Calculated properties

1. Ruddlesden-Popper Ca4Hf3O10, stress-free: r²SCAN+rVV10 (remark: not checked against measurements; the Ruddlesden-Popper cell can't hold tilts that may lower it) energy relative to 3 perovskite CaHfO3 + 1 rock-salt CaO 350.7 meV per formula unit